Computed values

DFT (PBEsol) run on FeRh2Se4 (space group P-1, triclinic), Cu-on-Fe substitution (Cu_Fe), 1 of 4 replaced finished: substitutional energy = 0.19 eV
DFT (PBEsol) run on CaAu2AgZn2 (space group P-3m1), Hg substituting for Zn, 1 in 12 finished: substitutional energy = 0.25 eV
DFT (PBEsol) run on monoclinic silver carbonate, Au-on-Ag substitution (Au_Ag), 1 of 12 replaced finished: substitutional energy = 0.55 eV
r2SCAN meta-GGA run on ilmenite-type ZnSiO3 (space group R-3), B substituting for Zn, 1 in 8 finished: substitutional energy = 2.61 eV